First-principles data

InGaSc2O6 in No. 146 | PBE | electron band mass 0.42 m_e
SrZrTe6 in No. 38, 2D sheet, thickness 1 layer | LDA (remark: doubtful: it includes the strain energy of another functional's geometry) | ΔHf -0.68 eV/atom
ordered Mg0.5Zn0.5O in No. 156, N(O) (next to 3 Mg and 1 Zn), doped with 16.7% nitrogen and biaxially strained by +0.8% in the (0001) plane | revPBE | total spin magnetic moment of the cell 1 μ_B | largest atomic spin magnetic moment 0.430 μ_B
Sr4PdPb in Pmn21 | PET-OMAD-S (machine-learned potential) | B0 24 GPa